| crystal | functional | remark | result |
|---|---|---|---|
| Cr(110) on MgO(110) (rock salt structure) | r2SCAN+rVV10 with HSE06 band edges | - | φBn 2.53 eV |
| hexagonal Cd(0001)/cubic La2Hf2O7(110) junction | r2SCAN+rVV10 | this method failed a lab check: work of separation | ideal work of separation 0.51 J/m^2 |
| tetragonal AgGaSe2(101) on tetragonal MgSiAs2(101), lattice match 2 | hybrid DFT (HSE06) | this method missed its lab check | VBO (AgGaSe2 − MgSiAs2) -0.86 eV; CBO (AgGaSe2 − MgSiAs2) -1.22 eV |
| Si0.9Y0.1O1.67N0.19 in contact with 3C-SiC | dielectric-dependent PBE0 | a learned potential made the glass; this method failed its lab check | calculated dielectric film band gap (Eg) 7.878 eV |
| α-Ta(110)/rhombohedral MoS2(0001) junction | r2SCAN+rVV10 | this method failed a lab check: work of separation | ideal work of separation 1.87 J/m^2 |
| Pm-3m LaMg(110) on R-3m Bi2Te3(0001) | r2SCAN+rVV10 | this method failed a lab check: work of separation | ideal work of separation 1.46 J/m^2 |
| Zn0.75Cd0.25O/Zn0.9375Cd0.0625O heterojunction, pseudomorphic on In0.3125Ga0.6875N(0001) | HSE06 + SOC | - | CBO (Zn0.9375Cd0.0625O − Zn0.75Cd0.25O) 0.359 eV; calculated Eg(Cd0.25Zn0.75O) 1.896 eV; calculated Eg(Cd0.0625Zn0.9375O) 2.302 eV |
| BaTiO3/BaHf0.5Ti0.5O3 on BaTiO3(001) | a dielectric-dependent hybrid + SOC | this method failed a lab check: barrier for electrons | CBO (BaHf0.5Ti0.5O3 − BaTiO3) 0.630 eV |